the reaction CCHCHCC* → CCHCHC* + C* on Al/Ru-terminated RuAl(110); harmonic transition-state theory on RPBE//rev-vdW-DF2; log10 of the forward rate constant in s⁻¹ (200 °C) -0.3; log10 of the forward rate constant in s⁻¹ (300 °C) 2.0; log10 of the forward rate constant in s⁻¹ (400 °C) 3.7; log10 of the backward rate constant in s⁻¹ (300 °C, per site at unit coverages) -0.3
the reaction Rh(hfac)(CO)2* → Rh(CO)2* + hfac* on Rh(211) precovered with 5.6 CH3 per nm², 1.78 nm² cell, hfac: hexafluoroacetylacetonate; harmonic transition-state theory on optB88-vdW//rev-vdW-DF2 (remark: the same calculation in rev-vdW-DF2 missed its lab check on clean surfaces' barriers; a lower path may have been missed; only an estimate, as no saddle converged; may be too fast, as any rise to the separated fragments isn't counted; DFT didn't follow the whole path); log10 of the forward rate constant in s⁻¹ (200 °C) 3.2; log10 of the forward rate constant in s⁻¹ (300 °C) 4.7; log10 of the forward rate constant in s⁻¹ (400 °C) 5.8; log10 of the reaction probability per collision from the gas (300 °C, if the layer doesn't block it) 0.0
reaction Ru(C2H5)Cp(CO)2* + H* → Ru(C2H5)(CO)2* + CpH* on Ru(10-15) precovered with 11.8 H per nm², 1.69 nm² of surface per periodic cell; harmonic transition-state theory on rev-vdW-DF2 (remark: this method missed its lab check on clean surfaces' barriers; only an estimate, as no saddle converged; may be too fast, as any rise to the separated fragments isn't counted); log10 of the forward rate constant in s⁻¹ (200 °C, per site at unit coverages) -12.9; log10 of the forward rate constant in s⁻¹ (300 °C, per site at unit coverages) -8.1; log10 of the forward rate constant in s⁻¹ (400 °C, per site at unit coverages) -4.7
reaction Si₂H₆* → SiH₃SiH₂* + H* on Si-terminated NbSi₂(10-12) precovered with 3.9 N(CH₃)₂ per nm², 1.53 nm² of surface per periodic cell; harmonic transition-state theory on r2SCAN+rVV10//rev-vdW-DF2 (remark: the same calculation in rev-vdW-DF2 missed its lab check on clean surfaces' barriers; the layer rearranges into a higher form than its reference, and a lower one may exist; an adsorbed state may be short-lived); log10 of the forward rate constant in s⁻¹ (200 °C) 13.0; log10 of the forward rate constant in s⁻¹ (300 °C) 13.1; log10 of the forward rate constant in s⁻¹ (400 °C) 13.1